{"compound": "MnNiF4", "space_group": "Cmmm", "system": "+0.75% biaxial strain in the (100) plane", "method": "PBEsol", "maximum local spin moment [μ_B]": 4.425, "ΔE vs. the undeformed cell [meV/atom]": 0.749, "mean in-plane normal stress in the tension-positive convention [GPa]": 1.903}